First-principles data

vdW-DF2 gives OH adsorbed on bare Ag(111) (coverage 0.87 per nm², intact) a shortest adsorbate–surface O–Ag distance of 2.34 Å.